Crystal  Symmetry  Functional  Volume [Å³/atom]
Ti2CuAl3  P3m1, #156  PBEsol  16